When an O atom (bonded to 3 In; 3.33 Å from the defect) at interstitial H (charge +1; as a hydroxyl; nearest metals In at 2.4 Å, In at 2.7 Å, In at 2.7 Å, In at 2.8 Å and In at 2.8 Å) in amorphous In2O3 is calculated with LAK on r²SCAN geometries (remark: such values missed their lab check; a learned potential made the glass), the C_Q(¹⁷O) is 4.15 MHz. We ran HSE06 on r²SCAN geometries on an O atom (bonded to 1 In and 3 Zn; 3.51 Å from the defect) at an O vacancy (charge +2; the missing O was bonded to 4 Zn; nearest metals Zn at 2.1 Å, Zn at 2.4 Å, Zn at 2.5 Å, Zn at 3.1 Å and Zn at 3.2 Å) in amorphous In-Zn oxide (In:Zn = 1:5) (remark: such values missed their lab check; a learned potential made the glass; includes a lasting rearrangement of the glass) and found that its C_Q(¹⁷O) is -2.32 MHz. We ran HSE06 on r²SCAN geometries on an O atom (bonded to 2 Ga and 2 Zn; to 2 Ga and 1 Zn without the defect; 3.65 Å from the defect) at an O vacancy (charge +2; the missing O was bonded to 1 Ga and 3 Zn; nearest metals Ga at 2.2 Å, Zn at 2.7 Å, Zn at 2.8 Å, Zn at 2.8 Å and Zn at 3.1 Å) in amorphous Ga-Zn mixed oxide with a molar Ga-to-Zn ratio of 1:1 (remark: such values missed their lab check; a learned potential made the glass; includes a lasting rearrangement of the glass) and found that its C_Q(¹⁷O) is 2.55 MHz. We ran HSE06 on r²SCAN geometries on an O atom (bonded to 2 In and 1 Ga; 3.27 Å from the defect) at an O vacancy holding one H (charge +1; as H on metal; the missing O was bonded to 2 In and 2 Ga; nearest metals Ga at 1.9 Å, In at 2.3 Å, Ga at 2.5 Å, In at 2.8 Å and Ga at 3.6 Å) in a-In–Ga–Zn–O with cation ratio In:Ga:Zn = 2:3:1 (remark: such values missed their lab check; a learned potential made the glass) and found that its C_Q(¹⁷O) is 5.80 MHz. We ran LAK on r²SCAN geometries on an O atom (bonded to 2 In and 2 Ga; 3.51 Å from the defect) at an O vacancy (charge 0; the missing O was bonded to 4 In; nearest metals In at 1.8 Å, In at 1.9 Å, In at 2.4 Å, In at 2.5 Å and Ga at 3.5 Å) in amorphous In-Ga mixed oxide with a molar In-to-Ga ratio of 2:1 (remark: such values missed their lab check; a learned potential made the glass; the sign means little, as η is near 1) and found that its C_Q(¹⁷O) is -2.85 MHz. When an O atom (bonded to 3 Ga; to 4 Ga without the defect; 2.85 Å from the defect) at an O vacancy holding two H (charge +2; as one H on metal and a hydroxyl; the missing O was bonded to 3 Ga; nearest metals Ga at 1.8 Å, Ga at 1.8 Å, Ga at 2.3 Å, Ga at 2.9 Å and Ga at 3.3 Å) in amorphous Ga2O3 is calculated with HSE06 on r²SCAN geometries (remark: such values missed their lab check; a learned potential made the glass; the sign means little, as η is near 1), the C_Q(¹⁷O) is -4.51 MHz. When an O atom (neighbours Zn at 1.90 Å (which has 4 O), Zn at 1.91 Å (3 O), Zn at 1.94 Å (4 O), Zn at 2.07 Å (4 O); 3.23 Å from the defect) at an O vacancy holding two H (charge 0; as two H on metals; the missing O was bonded to 1 Ga and 3 Zn; nearest metals Ga at 1.8 Å, Zn at 2.0 Å, Zn at 2.7 Å, Zn at 2.8 Å and Zn at 3.1 Å) in amorphous Ga-Zn oxide (Ga:Zn = 1:5) is calculated with HSE06 on r²SCAN geometries (remark: such values missed their lab check; a learned potential made the glass), the C_Q(¹⁷O) is -1.38 MHz and the EFG asymmetry parameter η is 0.48. When an O atom (bonded to 1 In and 2 Ga at 1.84 to 2.05 Å) in amorphous In-Ga mixed oxide with a molar In-to-Ga ratio of 1:5 (pristine, quenched model 5) is calculated with r2SCAN meta-GGA (remark: such values missed their lab check; a learned potential made the glass), the C_Q(¹⁷O) is 5.45 MHz and the EFG asymmetry parameter η is 0.18. When an O atom (bonded to 2 Ga and 1 Zn; 2.80 Å from the defect) at an O vacancy holding two H (charge +2; as one H on metal and a hydroxyl; the missing O was bonded to 2 Ga and 1 Zn; nearest metals Ga at 1.8 Å, Ga at 1.9 Å, Zn at 3.2 Å, Ga at 3.4 Å and Ga at 3.5 Å) in amorphous Ga-Zn oxide (Ga:Zn = 2:1) is calculated with HSE06 on r²SCAN geometries (remark: such values missed their lab check; a learned potential made the glass), the C_Q(¹⁷O) is 4.25 MHz. We ran r2SCAN meta-GGA on an O atom (bonded to 4 In; to 3 In without the defect; 3.74 Å from the defect) at an O vacancy holding one H (charge -1; as H on metal; the missing O was bonded to 1 In and 3 Ga; nearest metals Ga at 1.4 Å, Ga at 2.0 Å, Ga at 2.3 Å, In at 3.1 Å and Ga at 3.3 Å) in amorphous In-Ga mixed oxide with a molar In-to-Ga ratio of 1:2 (remark: such values missed their lab check; a learned potential made the glass; metals trap two of the electrons, and in HSE06 such forms are almost never as stable as charge +1) and found that its C_Q(¹⁷O) is -3.81 MHz and its EFG asymmetry parameter η is 0.54. When an O atom (bonded to 3 Ga; 3.76 Å from the defect) at interstitial H (charge +1; as a hydroxyl; nearest metals Ga at 2.4 Å, Ga at 2.5 Å, Ga at 2.5 Å, Ga at 2.6 Å and In at 3.2 Å) in amorphous In-Ga mixed oxide with a molar In-to-Ga ratio of 1:1 is calculated with LAK on r²SCAN geometries (remark: such values missed their lab check; a learned potential made the glass), the C_Q(¹⁷O) is 4.64 MHz. When an O atom (bonded to 1 Ga and 2 Zn; 2.97 Å from the defect) at interstitial H (charge -1; as a hydroxyl; nearest metals Ga at 2.4 Å, Zn at 2.4 Å, Zn at 2.5 Å, Zn at 2.6 Å and Zn at 2.7 Å) in amorphous Ga-Zn mixed oxide with a molar Ga-to-Zn ratio of 1:2 is calculated with r2SCAN meta-GGA (remark: such values missed their lab check; a learned potential made the glass; metals trap two of the electrons, and in HSE06 such forms are almost never as stable as charge +1), the C_Q(¹⁷O) is 2.65 MHz and the EFG asymmetry parameter η is 0.77. When an O atom (bonded to 2 In, 1 Ga and 1 Zn; 2.90 Å from the defect) at interstitial H (charge -1; as a hydroxyl; nearest metals Ga at 2.4 Å, In at 2.5 Å, Ga at 2.5 Å, Zn at 2.6 Å and Zn at 2.6 Å) in amorphous In-Ga-Zn oxide (In:Ga:Zn = 5:1:6) is calculated with HSE06 on r²SCAN geometries (remark: such values missed their lab check; a learned potential made the glass; it may ionize in a larger cell; metals trap two of the electrons, and in HSE06 such forms are almost never as stable as charge +1; includes a lasting rearrangement of the glass), the C_Q(¹⁷O) is -1.89 MHz. We ran HSE06 on r²SCAN geometries on an O atom (bonded to 2 In and 1 Ga; to 3 In without the defect; 2.44 Å from the defect) at interstitial H (charge -1; as H on metal; nearest metals In at 1.8 Å, In at 1.9 Å, Zn at 3.0 Å, In at 3.2 Å and Ga at 3.2 Å) in a-In–Ga–Zn–O with cation ratio In:Ga:Zn = 3:2:1 (remark: such values missed their lab check; a learned potential made the glass; usually not the lowest form at this charge; includes a lasting rearrangement of the glass) and found that its C_Q(¹⁷O) is 5.80 MHz. When an O atom (bonded to 1 In and 2 Zn; 3.76 Å from the defect) at an O vacancy holding one H (charge +1; as H on metal; the missing O was bonded to 3 In and 1 Zn; nearest metals In at 2.2 Å, In at 2.3 Å, Zn at 2.5 Å, In at 2.6 Å and Ga at 3.3 Å) in amorphous In-Ga-Zn oxide (In:Ga:Zn = 4:1:1) is calculated with HSE06 on r²SCAN geometries (remark: such values missed their lab check; a learned potential made the glass), the C_Q(¹⁷O) is 4.91 MHz. When an O atom (bonded to 1 In and 3 Zn at 2.03 to 2.17 Å) in amorphous In-Zn oxide (In:Zn = 1:2) (defect-free, quenched sample 5) is calculated with r2SCAN meta-GGA (remark: such values missed their lab check; a learned potential made the glass; the sign means little, as η is near 1), the C_Q(¹⁷O) is 3.23 MHz and the EFG asymmetry parameter η is 0.99. When an O atom (bonded to 2 In and 2 Ga at 1.85 to 2.45 Å) in a-In–Ga–Zn–O with cation ratio In:Ga:Zn = 3:1:1 (pristine, quenched model 5) is calculated with HSE06 on r²SCAN geometries (remark: such values missed their lab check; a learned potential made the glass; the sign means little, as η is near 1), the C_Q(¹⁷O) is -3.04 MHz. We ran HSE06 on r²SCAN geometries on an O atom (bonded to 2 Ga and 1 Zn at 1.83 to 2.11 Å) in amorphous Ga-Zn mixed oxide with a molar Ga-to-Zn ratio of 5:1 (pristine, quenched model 3) (remark: such values missed their lab check; a learned potential made the glass) and found that its C_Q(¹⁷O) is 4.83 MHz. When an O atom (neighbours Ga at 1.84 Å (which has 4 O), Zn at 1.89 Å (4 O), In at 2.12 Å (5 O); 2.64 Å from the defect) at interstitial H (charge -1; as H on metal; nearest metals Zn at 1.7 Å, In at 2.0 Å, In at 2.8 Å, Zn at 3.1 Å and Ga at 3.4 Å) in a-In–Ga–Zn–O with cation ratio In:Ga:Zn = 1:1:2 is calculated with HSE06 on r²SCAN geometries (remark: such values missed their lab check; a learned potential made the glass; usually not the lowest form at this charge), the C_Q(¹⁷O) is 5.70 MHz and the EFG asymmetry parameter η is 0.54. When an O atom (bonded to 1 In and 3 Zn; 3.98 Å from the defect) at an O vacancy holding two H (charge +2; as one H on metal and a hydroxyl; the missing O was bonded to 2 Ga and 1 Zn; nearest metals Ga at 1.8 Å, Ga at 1.9 Å, Zn at 2.6 Å, Zn at 3.2 Å and Ga at 3.4 Å) in amorphous In-Ga-Zn oxide (In:Ga:Zn = 1:3:6) is calculated with r2SCAN meta-GGA (remark: such values missed their lab check; a learned potential made the glass), the C_Q(¹⁷O) is 2.20 MHz and the EFG asymmetry parameter η is 0.38. We ran r2SCAN meta-GGA on an O atom (bonded to 1 In and 2 Ga; 3.19 Å from the defect) at interstitial H (charge -1; as a hydroxyl; nearest metals Ga at 2.6 Å, Ga at 2.7 Å, In at 2.9 Å, Ga at 3.0 Å and Ga at 3.4 Å) in InGaZnO$_4$ (amorphous) (remark: such values missed their lab check; a learned potential made the glass; metals trap two of the electrons, and in HSE06 such forms are almost never as stable as charge +1; includes a lasting rearrangement of the glass) and found that its C_Q(¹⁷O) is 4.34 MHz and its EFG asymmetry parameter η is 0.55. We ran HSE06 on r²SCAN geometries on an O atom (bonded to 1 In and 3 Zn; 2.49 Å from the defect) at an O vacancy holding two H (charge 0; as two H on metals; the missing O was bonded to 3 In and 1 Zn; nearest metals In at 2.0 Å, Zn at 2.3 Å, In at 2.5 Å, In at 2.5 Å and Zn at 2.6 Å) in a-In–Ga–Zn–O with cation ratio In:Ga:Zn = 2:1:3 (remark: such values missed their lab check; a learned potential made the glass) and found that its C_Q(¹⁷O) is -3.17 MHz. We ran HSE06 on r²SCAN geometries on an O atom (neighbours Zn at 1.96 Å (which has 4 O), In at 2.18 Å (5 O), In at 2.19 Å (6 O), In at 2.20 Å (5 O); 2.42 Å from the defect) at an O vacancy (charge +2; the missing O was bonded to 2 In and 2 Zn; nearest metals Zn at 2.1 Å, In at 2.4 Å, Zn at 2.5 Å, In at 2.7 Å and In at 3.2 Å) in amorphous In-Zn oxide (In:Zn = 2:1) (remark: such values missed their lab check; a learned potential made the glass) and found that its C_Q(¹⁷O) is 2.10 MHz and its EFG asymmetry parameter η is 0.83. When an O atom (bonded to 2 In and 2 Zn; 3.72 Å from the defect) at interstitial H (charge -1; as H on metal; nearest metals Zn at 1.6 Å, Zn at 1.7 Å, Zn at 2.0 Å, Zn at 2.6 Å and Zn at 3.4 Å) in amorphous In-Zn mixed oxide with a molar In-to-Zn ratio of 1:3 is calculated with HSE06 on r²SCAN geometries (remark: such values missed their lab check; a learned potential made the glass; usually not the lowest form at this charge; the sign means little, as η is near 1), the C_Q(¹⁷O) is -2.74 MHz.